Simulation summary

Within r2SCAN+rVV10, BiNbF10 in P-1 is found to have a hole effective mass along [100] of 2.8 m₀ and an effective hole mass at 2 degrees from the direction perpendicular to the a–c plane of 22 m₀.